Computed values

When PtZnSn (Pnma, No. 62) is calculated with r2SCAN, the V/N is 19.7 Å^3/atom.